First-principles data

HfZrO4 (Pc), Ga on Hf's site next to W on Hf's site, an ordered alloy | hybrid DFT (HSE06) (remark: a level of Ga_Hf–W_Hf may be missing) | metastable transition level above valence band (-2/-3) 5.17 eV | metastable transition level below conduction band (-2/-3) 0.41 eV | metastable transition level above valence band (-5/-6) 5.29 eV | metastable transition level below conduction band (-5/-6) 0.29 eV
m-hafnium dioxide, nitrogen at the oxygen position paired with indium at the hafnium position | hybrid DFT (HSE06) | metastable transition level above valence band (+3/+2) 1.64 eV | metastable transition level below conduction band (+3/+2) 4.05 eV | metastable transition level above valence band (+2/+1) 1.56 eV | metastable transition level below conduction band (+2/+1) 4.12 eV | metastable transition level above valence band (+1/0) 2.23 eV | metastable transition level below conduction band (+1/0) 3.45 eV
monoclinic zirconium oxide, zirconium–oxygen divacancy | DFT (r2SCAN) | metastable transition level above valence band (-1/-2) 0.65 eV